compound	space group	theory	computed band gap [eV]
Cu₃PS₄	Pm	WC	0.00